[HSE06] NbWS4 (P-6m2), substitutional vanadium impurity at the niobium site, 1 in 4: maximum site-projected spin moment = 1.345 μB
[optB86b-vdW+U] MnO (manganese(II) oxide) (R-3m), under +4.5% of biaxial strain in the (0001) plane: maximum site-projected spin moment = 4.585 μB; vs experiment: unstrained MnO (NaCl type, rhombohedrally distorted, R-3m): ordered moment 4.7 μB (for Mn)
[PBEsol] SnGeSiN4 (Cc), substitutional niobium impurity at the tin site, 1 in 4 (remark: doubtful): maximum site-projected spin moment = 0.436 μB
[LDA] CrI3 (chromium triiodide) (P3112), atomically thin sheet, 2 layers: maximum site-projected spin moment = 3.359 μB
[PBE] CaCr2S4 (Fd-3m): maximum site-projected spin moment = 2.965 μB
[SCAN] ordered Mg0.5Zn0.5VF5 (C2): maximum site-projected spin moment = 1.830 μB
[PBEsol] YSi2NbO8 (I-4), substitutional nitrogen impurity at the oxygen site (site 1 of 2), 1 in 16 (remark: doubtful): maximum site-projected spin moment = 0.488 μB
[mBJ] MgCr2Se4 (Fd-3m): maximum site-projected spin moment = 2.863 μB